At the GGA-PBEsol level, Al$_{2}$In$_{2}$P$_{3}$As (No. 160) shows a volume of 23.4 Å³ per atom.